DFT results

1. LiMnPO5 (P-1), neutral O vacancy (V_O) (site 4 of 5), 32-atom simulation cell, with respect to the elemental phases: PBEsol formation energy 3.19 eV
2. Y2Cu2Te (P-6m2), Co dopant on a Cu site (Co_Cu) (site 2 of 2), 1 out of 12: GAM density of states N(E) averaged over approximately E_F ± 0.4 eV 0.649 states/eV per atom
3. Zr2O (P4_2/mnm), (001) surface, 9.8 Å thick film: PBEsol density of states N(E) averaged over approximately E_F ± 0.2 eV 0.788 states/eV per atom
4. cubic Zr2C (Fd-3m), (001) surface, 7.0 Å film: PBEsol work function Φ 3.60 eV